Calculated properties

HSE06 predicts that a Ga self-interstitial paired with substitutional Cd on the Ga site in wurtzite gallium nitride (charge +1, spin 1/2, about Cs symmetry, nucleus: Cd with 3 N at 2.05 to 2.21 Å and 1 Ga at 2.43 Å, part of the defect, 2.43 Å from the atom with the most spin) (remark: this charge is never the stable one; the isotropic part lacks core polarization) has a Fermi contact coupling constant of ¹¹¹Cd of 22.3 MHz and an axial part (A∥ − a_iso)/2 of the cadmium-111 hyperfine interaction of -13.4 MHz.